Calculated properties

1. Au2 Cu2 Pd1 Zn2, (001) thin film, about 12 Å thick (on the ordered crystal's own axes), with Ag for the outermost Au: HSE06 (remark: doubtful) work function Φ 3.7 eV
2. O2 Sb3 Sr6, (101) thin film, about 15 Å thick (on the ordered crystal's own axes), with C for the outermost O: HSE06 density of states N(E) averaged over approximately E_F ± 0.2 eV 0.617 states/eV per atom
3. Mg2Cd2SeTe3 [C2], neutral Te vacancy (site 1 of 3), 32-atom cell, from the pure elements: PBEsol energy of formation 2.8 eV
4. Ir1 Mn8 Nb3 [P3m1], neutral Nb on the Mn site (site 1 of 4), 36-atom cell, from the pure elements: PBEsol energy of formation 1.4 eV
5. F6 Ta1 Tl1 [R3̄m], neutral native F interstitial, 24-atom cell: r²SCAN maximum change in position of a host atom 1.630 angstrom
6. La1 Mg8 [I4/mmm]: mBEEF density of states N(E) averaged over approximately E_F ± 0.2 eV 0.383 states/eV per atom
7. Ag1 Cu2 Pt1(110) [P4/mmm], 7.9 Å film: HISS (remark: doubtful) density of states N(E) averaged over approximately E_F ± 0.2 eV 0.280 states/eV per atom
8. C1 W2 [P3̄1m], Mo dopant on a W site, 1 in 18: LDA density of states N(E) averaged over approximately E_F ± 0.4 eV 0.561 states/eV per atom